Calculated properties

monoclinic Cu3TeS (P21/m) by r²SCAN+rVV10 -> resistivity–mean free path product along the worst axis 42.3 ×10⁻¹⁶ Ω m²
monoclinic Ca2IrCu2 (C2/c) by r2SCAN -> resistivity–mean free path product along the worst axis 28.5 ×10⁻¹⁶ Ω m²
tetragonal Fe2RuRh9 (P4/mmm) by r2SCAN -> resistivity–mean free path product along the worst axis 16.8 ×10⁻¹⁶ Ω m²
tetragonal TiNi9Si2 (P4/mmm) by r2SCAN -> resistivity–mean free path product along the worst axis 26.5 ×10⁻¹⁶ Ω m²
hexagonal Ca2Au3In6 (P-62m) by r2SCAN -> resistivity–mean free path product along the worst axis 38.7 ×10⁻¹⁶ Ω m²
orthorhombic Ni5Si2P3 (Pbca) by r2SCAN -> resistivity–mean free path product along the worst axis 57.2 ×10⁻¹⁶ Ω m²
VRhAs (P-62m) by r2SCAN -> resistivity–mean free path product along the worst axis 444 ×10⁻¹⁶ Ω m²
hexagonal ThPdAl (P-62m) by r2SCAN -> resistivity–mean free path product along the worst axis 36.6 ×10⁻¹⁶ Ω m²